Simulation summary

Compound & Case & Theory & Remark & Mean bond distance of the stretching bonds [Å] \\
\hline
Q³ α-cristobalite SiO$_{2}$(101) surface (4.9 SiOH nm⁻²) & band of the Hf-Cl stretch of Cl bonded to Hf (one mode per cell) at the reacting site after the step Zn-O-H* + HfCl4 → Zn-O-HfCl3* + HCl (earlier: ZnMe2 binds at O-H and loses Me as CH4, then H2O replaces the grafted group's Me with OH, releasing CH4), A$_{cell}$ = 1.6 nm² & DFT-PBEsol & the product may have lower forms & 2.359 \\